CaAlPO in P63mc, No. 186; GGA-PBEsol; CBM effective mass: 0.34 m_e
MgCd5S3Se3 in P3m1, No. 156; HSE; CBM effective mass: 0.16 m_e
Sr2LaSbO6 in C2/m, No. 12; r²SCAN; CBM effective mass: 0.62 m_e
CaZr2TeO8 in Cmmm, No. 65; GGA-PBEsol (remark: doubtful: two programs disagree under PBEsol); CBM effective mass: 0.69 m_e
Ba3SiO in Imma, No. 74; HSE; CBM effective mass: 0.19 m_e
lithium yttrium rhodium antimonide (LiYRhSb) in F-43m, No. 216; GGA-PBEsol; CBM effective mass: 0.39 m_e
Ba3Ca3Sr2Ta4O18 in P-6, No. 174; GGA-PBEsol; CBM effective mass: 1.81 m_e
Ca4H5F3 in P-43m; MS2; CBM effective mass: 1.39 m_e
gold iridium sulfide (AuIrS2) in R-3m, No. 166; DFT-LDA; CBM effective mass: 0.37 m_e
Hf2TiRu3Fe3Si3 in Imm2, No. 44; optB86b-vdW (remark: doubtful: the gap is so narrow that the bands may be inverted); CBM effective mass: 0.94 m_e
CaAg2SiS4 in I-42m, No. 121; GGA-PBEsol; CBM effective mass: 0.25 m_e
silver gallium aluminum sulfide (AgGa4AlS8) in P-42m, No. 111; r2SCAN+SOC; CBM effective mass: 0.26 m_e
InGa3AlAs5 in R3m; r²SCAN; CBM effective mass: 0.05 m_e
ordered Al0.5Ga0.5Se in Cm, No. 8; rVV10; CBM effective mass: 0.24 m_e
yttrium scandium aluminum oxide (Y2ScAlO6) in R-3, No. 148; EV93; CBM effective mass: 1.15 m_e
W2Mo2SeS7 in P1, No. 1; rVV10; CBM effective mass: 0.77 m_e